{"formula": "SrHf2N3", "sg": "P-3m1", "xc": "r2SCAN meta-GGA", "energy width ΔE of the transparent range above the lowest plasmon resonance [eV]": 0.00, "hyperbolic window width ΔE [eV]": 0.00, "chroma √(a*² + b*²)": 38, "L* value": 37, "colour coordinate a*": 35, "colour coordinate b*": -16}
{"formula": "BeAlAsSe", "sg": "R3m", "xc": "r2SCAN+rVV10", "mass density [g cm⁻³]": 3.91, "energy relative to the most stable decomposition products [meV/atom]": 75, "cohesive energy per atom [eV per atom]": 4.05}
{"formula": "Pd5ZnS", "sg": "P4/mmm", "xc": "r2SCAN meta-GGA", "hyperbolic window width ΔE [eV]": 0.00, "chroma √(a*² + b*²)": 4, "L* value": 82, "colour coordinate a*": 1, "colour coordinate b*": 4, "smallest principal value of ħω_p [eV]": 2.67}
{"formula": "stannite Ag2ZnSnS4", "xc": "TASK", "computed band gap Eg [eV]": 1.32}
{"formula": "WBO3", "sg": "R-3c", "xc": "r2SCAN meta-GGA", "magnetic moment per atom [μ_B/atom]": 0.00}
{"formula": "Y2Sc4SiS5", "sg": "Cmmm", "xc": "r2SCAN meta-GGA", "mass density [g cm⁻³]": 3.86, "energy relative to the most stable decomposition products [meV/atom]": 57, "cohesive energy per atom [eV per atom]": 5.57, "electronic density of states at the Fermi level N(EF) [per eV per atom]": 0.42}
{"formula": "NbGe2", "sg": "Cmcm", "case": "(131) facet", "xc": "r2SCAN meta-GGA", "electron work function [eV]": 4.46}
{"formula": "Re4Al7Ge", "sg": "P3212", "xc": "r2SCAN meta-GGA", "compression modulus [GPa]": 198}
{"formula": "Be2GeO4", "sg": "I-4", "case": "(100) facet", "xc": "r2SCAN meta-GGA", "IP [eV]": 7.78}
{"formula": "ReGaGe", "sg": "I4mm", "xc": "r2SCAN+rVV10", "mass density [g cm⁻³]": 12.73, "cohesive energy per atom [eV per atom]": 5.10}
{"formula": "Zn3Ta2N3", "sg": "R-3m", "case": "(10-11) facet", "xc": "r2SCAN meta-GGA", "γ_surf [J/m²]": 1.34}
{"formula": "SrGa2As2", "sg": "P63/mmc", "case": "(10-11) surface", "xc": "r2SCAN meta-GGA", "remark": "may be polar", "γ_surf [J/m²]": 0.77}